DFT results

r2SCAN+rVV10 gives (0001)-oriented wurtzite Al0.86B0.14N between shorted (111)-oriented iridium electrodes (8 cation planes, zigzag-chain ordered alloy of the minority cation, fcc Ir clamped to the film's in-plane lattice parameter, abrupt single-domain supercell, at the interface facing the tail of P) (remark: not checked against measurements) an areal density of contacts from the film's N to the electrode's Ir of 12.6 per nm², a shortest length of contacts from the film's N to the electrode's Ir of 2.12 Å, a mean length of contacts from the film's N to the electrode's Ir of 2.22 Å, an areal density of contacts from the film's Al to the electrode's Ir of 16.1 per nm², a shortest length of contacts from the film's Al to the electrode's Ir of 2.71 Å and a mean length of contacts from the film's Al to the electrode's Ir of 2.88 Å.

r2SCAN molecular dynamics gives one impact of a neutral 50 eV Ar atom on Si(100)-(2×1) with Br-saturated dimers (1 Br on each dimer Si) (0° incidence, line of flight 0.93 Å from Br located 2.1 Å above the top and 0.70 Å from Si located at the top, surface temperature 0 K, depths relative to the host's highest atom, below positive) (remark: one trajectory, not a mean) a kinetic energy of the projectile (at 0.8 fs) of 50.02 eV, a kinetic energy of the projectile (at 5 fs) of 49.97 eV, a kinetic energy of the projectile (at 9.2 fs) of 49.28 eV, a kinetic energy of the projectile (at 13.5 fs) of 44.95 eV, a kinetic energy of the projectile (at 18.2 fs) of 29.65 eV and a kinetic energy of the projectile (at 20.4 fs) of 22.53 eV.

r2SCAN predicts that one P atom captured by the Si monovacancy in Co1 Si1 [P213] (P coordinated by 7 Co and 6 Si, vacancy formation energy included, P from PH3 releasing H2, removed Si referenced to elemental Si) (remark: not checked against measurements) has a solution energy (without zero-point energy) of 0.53 eV and a solution energy (with zero-point energy) of 0.35 eV.

r2SCAN gives tetragonal (P42/nmc) HfO2:Nd with Nd at a cation-site fraction of 6.25% and compensating V_O at an O-site fraction of 1.56% (in-plane cell vectors of the polar phase's (001) plane scaled by 0% biaxial strain, own orientation of lowest energy, one special quasi-random Hf30Nd2O63 cell) (remark: the same calculation in r2SCAN+rVV10 missed its lab check; the tetragonal cell is distorted, and is tetragonal only on average) a mean static permittivity (at fixed strain) of 29.8, a static permittivity normal to the film (at fixed strain, with its fourfold axis in the film's plane) of 29.4, a lowest principal static permittivity (at fixed strain) of 25.1, a middle principal static permittivity (at fixed strain) of 29.2 and a highest principal static permittivity (at fixed strain) of 35.1.

ωB97M-V//r2SCAN+rVV10 gives SiH3(NMe2) adsorbed on Ge(111), with one Cl on each top Ge atom (coverage 0.80 per nm², intact) (remark: not checked against measurements) an adsorption energy (negative if bound) of -0.35 eV.

rev-vdW-DF2//r2SCAN+rVV10 predicts that the reaction Hf(HCOO)* + 3 F* → Hf vacancy + HfF3(HCOO)(g) at a top Hf atom (originally bonded to 6 F) on amorphous form of HfOF2 (surface unit cell of 1.39 nm²) (remark: not checked against measurements; one site of one small amorphous model) has a desorption energy of the etch product of 2.70 eV.

r2SCAN gives a V(O)-La(Zr) pair in ordered Hf0.5Zr0.5O2 [Pc] (atomically ordered alloy, global-minimum geometry for each charge state q) (remark: not checked against measurements) a lowest principal value of the elastic dipole (positive if it expands the crystal) (charge -1, Fermi level at the valence band top) of 7.9 eV, a middle principal value of the elastic dipole (positive if it expands the crystal) (charge -1, Fermi level at the valence band top) of 13.9 eV and a highest principal value of the elastic dipole (positive if it expands the crystal) (charge -1, Fermi level at the valence band top) of 15.6 eV.

PBEsol on rescaled r2SCAN geometries predicts that an unsupported nanowire of diameter 1.52 nm with its axis along [111], made of Ir [Fm-3m] (periodic cell of 85 atoms, current parallel to the wire, at 300 K) (remark: not checked against measurements) has a ballistic conductance of 11.0 G₀, a ballistic conductance per cross-sectional area of 0.474 ×10¹⁵ S/m², a ratio to the bulk's ballistic conductance per area of 0.246 and a ratio to the bulk's conductivity (at the same constant relaxation time) of 0.0481.

PBEsol ΔSCF on HSE06 geometries gives an N atom (bonded to 4 Si at 1.69 to 1.85 Å; 4.3 Å from the defect's centre; 3.4 Å into the amorphous Si3N4 from the interface at the N face (000-1) of Al0.25Ga0.75N) at an N vacancy (charge +3; 0.8 Å into the Al0.25Ga0.75N from the interface at the N face (000-1) of Al0.25Ga0.75N) in a stack of Si3N4/Al0.25Ga0.75N system (polar Al0.25Ga0.75N orientations) (remark: atoms' shifts narrowly missed their lab check; one small model of the interface) a core-level N 1s binding-energy shift (relative to the same atom without the defect) of 1.87 eV, an initial-state part of the N 1s shift (relative to the same atom without the defect) of 1.96 eV and a final-state (screening) part of the N 1s shift (relative to the same atom without the defect) of -0.09 eV.

PBEsol gives the band of the W-F stretch of F bonded to W (one mode per cell) at the reacting site before the step WF4* → WF3* + F* (earlier: WF6 dissociates at its bond to F, then the fragment gives F to the face) on bare Mo(110) (1.1 nm² cell) a mean length of the stretching bonds of 1.859 Å.

rev-vdW-DF2 gives solid Ga2(C6H15OSi)4H2 (C6H15OSi has SMILES CC(C)(C)[Si](C)(C)[O-]) (molecular crystal, space group Pbcn, 4 formula units per primitive cell, hypothetical packing copied from the Al analogue) a density of 1.224 g/cm³, a shortest lattice constant of 10.313 Å, a middle lattice constant of 15.901 Å and a longest lattice constant of 22.061 Å.

PBEsol gives a cluster of 2 Mo atoms on a 4H-SiC(0001) surface whose top-layer Si atoms are each terminated by a single H (lowest-energy isomer located, incl. any surface reaction) (remark: the same calculation in r2SCAN+rVV10 missed its lab check; it reacts with the surface, and a lower structure may well be missing) a binding energy per atom against isolated adatoms (positive if bound) of 1.03 eV.